{"formula": "BN", "sg": "F-43m", "case": "O on N's site next to a vacancy of N, charge +1, spin 1/2, about Cs symmetry, nucleus: B with 2 N at 1.56 Å and 1 B at 1.93 Å, with the most spin", "xc": "DD-PBE0 on HSE06 geometries", "remark": "this charge is never the stable one", "isotropic ¹¹B hyperfine coupling constant [MHz]": 23.7, "A_dip(¹¹B) (A∥ = A_iso + 2A_dip) [MHz]": 29.1, "C_Q(¹¹B) [MHz]": 1.56, "net spin within the atom's Voronoi cell [electrons]": 0.341}